Simulation summary

Ga$_{3}$N$_{2}$P (space group P3m1, #156), (11-20)-oriented surface, film 10.2 angstroms in thickness by r²SCAN+D3(BJ)-ATM => computed band gap E$_{g}$ 0.49 eV
Zr$_{3}$S$_{5}$Te (space group P31m, #157), 2D sheet, 3-layer stack by HSE06+D3 => computed band gap E$_{g}$ 1.43 eV
Sc$_{2}$Se$_{3}$ (space group Fddd, #70) by PBEsol => computed band gap E$_{g}$ 0.40 eV [expt.: band gap 2.13 eV]
beta-OsP$_{4}$ by HSE06 => computed band gap E$_{g}$ 2.04 eV [expt.: band gap 0.6 eV (h, triclinic, powder, 450 to 500 K, thermal gap, twice the resistivity activation energy, resistivity vs temperature)]
InGa$_{3}$P$_{3}$Sb (space group Cm, #8) by LDA => computed band gap E$_{g}$ 0.00 eV
Mg2Pd3Zn4 (space group C2/m), (010) surface, 7.8 Å film by HSE06 => computed band gap E$_{g}$ 0.00 eV
LuAlTa$_{2}$O$_{8}$ (space group P2, #3) by DSH => computed band gap E$_{g}$ 6.23 eV
BaPt$_{2}$Ga$_{2}$ (space group P4/nmm, #129), (100)-oriented surface, film 6.7 angstroms in thickness by HISS => computed band gap E$_{g}$ 0.00 eV
Y$_{2}$BiTe (space group R-3m, #166), (11-20)-oriented surface, film 4.4 angstroms in thickness by HSE06 => computed band gap E$_{g}$ 0.00 eV
Hf$_{2}$Co$_{3}$Al (space group P6$_{3}$/mmc, #194), (10-10)-oriented surface, film 13.0 angstroms in thickness by AM05 => computed band gap E$_{g}$ 0.00 eV
LaNi2GeSb (space group P4/nmm) by HSE06 => computed band gap E$_{g}$ 0.00 eV
Mn$_{6}$FeCo$_{5}$ (space group Immm, #71) by HISS => computed band gap E$_{g}$ 0.00 eV
LiAuC2 (space group P-6m2) by sX-LDA => computed band gap E$_{g}$ 2.05 eV
Pb$_{6}$Sn$_{2}$TeS$_{3}$Se$_{4}$ (space group Cm, #8) by LDA => computed band gap E$_{g}$ 0.38 eV
Ta$_{2}$Mo$_{4}$C$_{5}$ (space group P1, #1) by HSE06 => computed band gap E$_{g}$ 0.00 eV
SnGe2SSe5 (space group Cm) by HSE06+D3(BJ) => computed band gap E$_{g}$ 0.85 eV
Rb$_{2}$KOCl (space group Cmcm, #63), (110)-oriented surface, film 3.9 angstroms in thickness by HSE06 => computed band gap E$_{g}$ 1.74 eV
IrAu$_{2}$Zn$_{5}$ (space group I4/mmm, #139), (100)-oriented surface, film 10.0 angstroms in thickness by HSE06 => computed band gap E$_{g}$ 0.00 eV
Si4C (space group I41/amd) by HSE12s => computed band gap E$_{g}$ 0.00 eV [expt.: Si0.8C0.2 (alloy, amorphous): band gap 2.0 eV (film, plasma-deposited from SiH4 and C2H4)]
SrTiO$_{3}$ (space group P2$_{1}$/m, #11) by HSE12s => computed band gap E$_{g}$ 6.07 eV [expt.: SrTiO3 (cubic perovskite, Pm-3m): band gap 3.2 eV]
LaCoZn (space group P-62m, #189), (10-10)-oriented surface, film 12.1 angstroms in thickness by HSE06 => computed band gap E$_{g}$ 0.00 eV
CrBr$_{2}$ (space group P4$_{2}$/mnm, #136), (001)-oriented surface, film 3.7 angstroms in thickness by r²SCAN+SOC => computed band gap E$_{g}$ 0.63 eV
TiZnBi (space group I4/mmm, #139) by HSE06 => computed band gap E$_{g}$ 0.00 eV
Ca2B2SiO7 (space group P-421m), (100) surface, 7.1 Å film by HSE06 => computed band gap E$_{g}$ 5.90 eV